First-principles data

Fe$_{3}$O$_{6}$Rb in P6$_{3}$/m, no. 176 by HSE06 => band gap by HSE06 2.15 eV